Computed values

Within SCAN, the point defect Lu(Pd) (site 1 of 2) in TiAl3-type InPd3 (Lu doping level: 16.7%) is found to have an electronic density of states near the Fermi level (within about 0.4 eV) of 0.399 states/eV per atom.
Within r2SCAN+SOC, a neutral Ga interstitial in In3Ga3AsSb5 (Cm) (36-atom cell) is found to have an electronic density of states near the Fermi level (within about 0.4 eV) of 0.137 states/eV per atom.
Ni substituting for Co (site 2 of 2) in Fe3Co4 (R-3m) (1 in 16) was studied in HISS, where its electronic density of states near the Fermi level (within about 0.4 eV) equals 0.168 states/eV per atom, its spin polarization near the Fermi level equals 7.99 %, its net spin magnetisation per cell equals 65.44 Bohr magnetons and its largest local magnetic moment (spin contribution) equals 3.369 Bohr magnetons.
The neutral point defect H(i) in Zn2Cu3Ta (P4/mmm) (24-atom supercell) was studied in DFT-LDA, where its electronic density of states near the Fermi level (within about 0.4 eV) equals 0.373 states/eV per atom.